Simulation summary

Crystal; Symmetry; System; Theory; Result
ordered TiPdNiIn0.5Al0.5; P-4m2; fixed Ti2Pd2Au2InAl cell; r2SCAN; "nearest-neighbor distance averaged over all atoms 2.719 Å; average distance from the Ni site to its 13 nearest neighbors 2.906 Å"
Zr2PdN; R-3m; fixed Ti2PdN cell; r2SCAN; "nearest-neighbor distance averaged over all atoms 2.271 Å; average distance from the Zr site to its 3 nearest neighbors 2.132 Å"
YBiO2S; P3m1; fixed LaBiO2S cell; PBEsol; "nearest-neighbor distance averaged over all atoms 2.438 Å; average distance from the Y site to its 4 nearest neighbors 2.345 Å"
Hf2VNbN4; P3m1; on the lattice of Hf2TaNbN4; r2SCAN; "nearest-neighbor distance averaged over all atoms 2.214 Å; average distance from the V site to its 6 nearest neighbors 2.178 Å"
tetragonal SrHfO3; I4/mcm; +4.5% biaxial strain in the (100) plane, other dimensions held; r2SCAN; "nearest-neighbor distance averaged over all atoms 2.246 Å; distance from hafnium to the closest atom in its first coordination shell 2.105 Å; longest center-to-vertex distance in the Hf coordination polyhedron 2.167 Å"
Fe3Al2Ge; P-3m1; fixed Fe3Al2Si cell; PBEsol; "nearest-neighbor distance averaged over all atoms 2.404 Å; average distance from the Ge site to its 8 nearest neighbors 2.411 Å"
La2Y2Ge2O; I4/mmm; on the lattice of La2Y2Sn2O; r2SCAN; "nearest-neighbor distance averaged over all atoms 2.777 Å; average distance from the Ge site to its 9 nearest neighbors 3.320 Å"
Ga3PSb2; P3m1; shear strain of +3% between the [0001] and [11-20] directions; r2SCAN; "nearest-neighbor distance averaged over all atoms 2.498 Å; distance from phosphorus to the closest atom in its first coordination shell 2.361 Å; longest center-to-vertex distance in the P coordination polyhedron 2.523 Å"
ordered Mg0.5Zn0.5SiSb1.5P0.5; P1; uniaxial strain ∥ [001]: +1.6%, transverse dimensions constant; HSE06; "nearest-neighbor distance averaged over all atoms 2.454 Å; distance from silicon to the closest atom in its first coordination shell 2.298 Å; longest center-to-vertex distance in the Si coordination polyhedron 2.607 Å"
La2Rh3Au; R-3m; on the lattice of La2Rh3Ni; r2SCAN; "nearest-neighbor distance averaged over all atoms 2.753 Å; average distance from the Au site to its 6 nearest neighbors 2.614 Å"
Ag3AuInSn; P3m1; fixed Pd3AuInSn cell; r2SCAN; "nearest-neighbor distance averaged over all atoms 2.765 Å; avg. 1NN shell distance (Ag site) 2.944 Å"
Zn4AsPN6; Cm; +2% biaxial strain parallel to (010), zero out-of-plane strain; r2SCAN; "nearest-neighbor distance averaged over all atoms 1.813 Å; distance from phosphorus to the closest atom in its first coordination shell 1.631 Å; longest center-to-vertex distance in the P coordination polyhedron 1.741 Å"
ordered BeS0.5Se0.5; P-4m2; +2% biaxial strain parallel to (100), zero out-of-plane strain; r2SCAN; "nearest-neighbor distance averaged over all atoms 2.179 Å; distance from selenium to the closest atom in its first coordination shell 2.233 Å; longest center-to-vertex distance in the Se coordination polyhedron 2.252 Å"
Al2BP2As; P3m1; -1.5% biaxial strain in the (10-10) plane, other dimensions held; r2SCAN; "nearest-neighbor distance averaged over all atoms 2.166 Å; distance from phosphorus to the closest atom in its first coordination shell 1.952 Å; longest center-to-vertex distance in the P coordination polyhedron 2.323 Å"
Rb4Sr4AsPBi2; I4mm; on the lattice of Cs4Sr4AsPBi2; HSE06; "nearest-neighbor distance averaged over all atoms 3.368 Å; avg. 1NN shell distance (Rb site) 4.336 Å"
MgCN2; P6_3/mmc; shear strain of +2.25% between the [1-100] and [11-20] directions; r2SCAN; "nearest-neighbor distance averaged over all atoms 1.464 Å; distance from carbon to the closest atom in its first coordination shell 1.226 Å; longest center-to-vertex distance in the C coordination polyhedron 1.226 Å"
hexagonal Pd2Ge; -; +3% biaxial strain parallel to (0001), zero out-of-plane strain; r2SCAN; "nearest-neighbor distance averaged over all atoms 2.586 Å; distance from germanium to the closest atom in its first coordination shell 2.536 Å; longest center-to-vertex distance in the Ge coordination polyhedron 2.756 Å"
Pt2CoAl3; P4/mmm; uniaxial strain ∥ [110]: +1.5%, transverse dimensions constant; r2SCAN; "nearest-neighbor distance averaged over all atoms 2.568 Å; distance from cobalt to the closest atom in its first coordination shell 2.464 Å; longest center-to-vertex distance in the Co coordination polyhedron 2.489 Å"
NbIrTiAl; F-43m; fixed NbIrCuAl cell; r2SCAN; "nearest-neighbor distance averaged over all atoms 2.668 Å; average distance from the Ti site to its 8 nearest neighbors 2.668 Å"
TiO2(B); -; uniaxial strain ∥ [001]: +1.5%, transverse dimensions constant; r2SCAN; "nearest-neighbor distance averaged over all atoms 1.855 Å; distance from oxygen to the closest atom in its first coordination shell 1.770 Å; longest center-to-vertex distance in the O coordination polyhedron 2.168 Å"
ThNBr; P4/nmm; -1.5% biaxial strain parallel to (001), zero out-of-plane strain; r2SCAN; "nearest-neighbor distance averaged over all atoms 2.654 Å; distance from nitrogen to the closest atom in its first coordination shell 2.326 Å; longest center-to-vertex distance in the N coordination polyhedron 2.326 Å"
Ga2Al3P5; C2; on the lattice of Ga2Al3As5; r2SCAN; "nearest-neighbor distance averaged over all atoms 2.455 Å; average distance from the P site to its 4 nearest neighbors 2.457 Å"
Al2B3N5; R3m; -2.25% biaxial strain parallel to (0001), zero out-of-plane strain; r2SCAN; "nearest-neighbor distance averaged over all atoms 1.607 Å; distance from boron to the closest atom in its first coordination shell 1.514 Å; longest center-to-vertex distance in the B coordination polyhedron 1.661 Å"
ordered AlSb0.6As0.4; Cm; +2.25% biaxial strain parallel to (001), zero out-of-plane strain; HSE06; "nearest-neighbor distance averaged over all atoms 2.582 Å; distance from aluminum to the closest atom in its first coordination shell 2.496 Å; longest center-to-vertex distance in the Al coordination polyhedron 2.707 Å"